{"compound": "YbFe2O4", "space_group": "C2/m", "method": "r2SCAN+U", "mean net atomic charge of Yb from Bader analysis [e]": 2.06, "mean net atomic charge of Fe from Bader analysis [e]": 1.70, "mean net atomic charge of O from Bader analysis [e]": -1.37}
{"compound": "ZnY4N2S", "space_group": "P-6m2, hexagonal", "method": "r2SCAN", "volume [Å3/atom]": 19}